RbPmTe2 (No. 166) / r²SCAN+rVV10 / 4p orbital population per Rb atom (occupied states) 6.0 / Rb 4p-band center vs. VBM (occupied states) -11.04 eV / 5d orbital population per Pm atom (occupied states) 1.8 / 5s orbital population per Te atom (occupied states) 1.7 / Te 5s-band center vs. VBM (occupied states) -9.91 eV / 5p orbital population per Te atom (occupied states) 4.8